DFT results

At the r2SCAN+rVV10 level, the etch step (*Si)2(*SiH)SiH + F2(g) → (*Si)(*SiH)SiHF + *SiF (F2 breaking the Si-Si back bond; biaxially strained by +2%) on hydrogen-passivated Si(100)-2×1 surface with one hydrogen atom on each dimer atom (computational cell spanning 1.23 nm² in the surface plane) (remark: its k-points omit Γ, so the gap may be too wide) shows a highest occupied orbital energy of the initial slab on the absolute vacuum scale of -5.44 eV, a vacuum-aligned LUMO level of the starting slab of -3.79 eV, an E_HOMO of the reacted slab (E_vac = 0, any gas product removed) of -5.71 eV and a slab LUMO energy vs. vacuum after reaction, with any gas-phase product removed of -3.92 eV.